First-principles data

At the rVV10 level, C2H3AgClN [P21/m] (pressurized to 1.5 GPa) shows a lowest optical phonon at the zone centre (negative if imaginary) of 29.96 cm⁻¹.

According to r²SCAN, Ag4Rh [I4/m] has a lowest optical phonon at the zone centre (negative if imaginary) of 106.2 cm⁻¹.

According to r2SCAN+D3(BJ), Cl7RbSc2 [Cmmm] ((001)-plane biaxial strain: +3%) has a lowest optical phonon at the zone centre (negative if imaginary) of 41.41 cm⁻¹, a mean electronic relative permittivity of 3.402 and a long-wavelength refractive index (mean over directions) of 1.845.

At the GGA-PBEsol level, AsGaIn2P2 [I-4m2] ((001)-plane biaxial strain: +1.5%) shows a lowest optical phonon at the zone centre (negative if imaginary) of 57.04 cm⁻¹, a mean lattice thermal conductivity at 300 K of 18.74 W/(m K), a lattice thermal conductivity across the c axis at 300 K of 21.28 W/(m K) and a mean lattice thermal conductivity at 300 K with a single isotope of each element of 18.90 W/(m K).

At the GGA-PBEsol level, MoP2 [Cmc21] ((100)-plane biaxial strain: +2%) shows a lowest optical phonon at the zone centre (negative if imaginary) of 208.1 cm⁻¹.

According to GGA-PBEsol, I6K2RbSc [R3] (same cell size and shape as K2RbYI6) has a lowest optical phonon at the zone centre (negative if imaginary) of 26.36 cm⁻¹.

At the MACE-MPA-0 (machine-learned potential) level, ordered SnS0.25Se0.25Te0.5 [R3m] shows a lowest optical phonon at the zone centre (negative if imaginary) of -30.67 cm⁻¹.

At the r²SCAN level, Ga4In2P3Sb3 [P3m1] shows a lowest optical phonon at the zone centre (negative if imaginary) of 31.09 cm⁻¹.

At the MACE-MPA-0 (machine-learned potential) level, CNTiV [P4/nmm] shows a lowest optical phonon at the zone centre (negative if imaginary) of 150.1 cm⁻¹.

According to HSE, GeNa2PbSe4 [Cm] (+2.25% (010) biaxial strain, out-of-plane dimension fixed) has a lowest optical phonon at the zone centre (negative if imaginary) of 39.13 cm⁻¹.

At the r²SCAN level, Mg2Pb3S5 [R-3m] (+1% [1-100] uniaxial strain) shows a lowest optical phonon at the zone centre (negative if imaginary) of 36.31 cm⁻¹.

At the HSE level, FeN2 [Pnnm] (same cell size and shape as RuN2) (remark: doubtful) shows a lowest optical phonon at the zone centre (negative if imaginary) of -1122 cm⁻¹.

According to GGA-PBEsol, CoRhTaZn [I-4m2] (pressurized to 20 GPa) has a lowest optical phonon at the zone centre (negative if imaginary) of 167.8 cm⁻¹.

According to PET-OMat-S (machine-learned potential), Mo7Ti [P4/mmm] (-3% (001) biaxial strain, out-of-plane dimension fixed) has a lowest optical phonon at the zone centre (negative if imaginary) of 162.1 cm⁻¹.

At the GGA-PBEsol level, Ag2Al3Ta [P4mm] shows a lowest optical phonon at the zone centre (negative if imaginary) of 39.81 cm⁻¹.

According to SevenNet-l3i5 (machine-learned potential), BaBrHO [P63mc] has a lowest optical phonon at the zone centre (negative if imaginary) of 25.68 cm⁻¹.

At the PET-MAD-S 1.6+D3(BJ) (machine-learned potential) level, KTaF6 [R-3m] shows a lowest optical phonon at the zone centre (negative if imaginary) of -74.00 cm⁻¹.

According to MACE-MPA-0 (machine-learned potential), Cd3Se2Sn2Te3 [R3m] (same cell size and shape as Pb3Sn2Se2Te3) has a lowest optical phonon at the zone centre (negative if imaginary) of -29.15 cm⁻¹.

At the r2SCAN+rVV10 level, tetradymite (Bi2STe2) [R-3m] (strained +3.38% in shear between [1-100] and [0001]) shows a lowest optical phonon at the zone centre (negative if imaginary) of 34.92 cm⁻¹.

According to GGA-PBEsol, AsB2Ga4N4P [Cm] has a lowest optical phonon at the zone centre (negative if imaginary) of 125.5 cm⁻¹.

According to PET-OMat-S (machine-learned potential), B2FeMn3 [Fmm2] (+2% (001) biaxial strain, out-of-plane dimension fixed) has a lowest optical phonon at the zone centre (negative if imaginary) of 163.8 cm⁻¹.

According to HSE, As2BiCsZn4 [P4/mmm] has a lowest optical phonon at the zone centre (negative if imaginary) of -41.71 cm⁻¹.

At the GGA-PBEsol level, HfTaIr4Zn2 [P4/mmm] shows a lowest optical phonon at the zone centre (negative if imaginary) of 92.65 cm⁻¹, a resistivity from phonons at 300 K (in the basal plane) of 19.46 μΩ cm, a resistivity from phonons at 300 K (along c) of 3.732 μΩ cm, an electron-phonon coupling constant λ of 0.217 and an electrons' mean free path at 300 K of 16.30 nm.

According to GGA-PBEsol, CdGaZr4 [I422] (+1% [110] uniaxial strain) has a lowest optical phonon at the zone centre (negative if imaginary) of 87.01 cm⁻¹.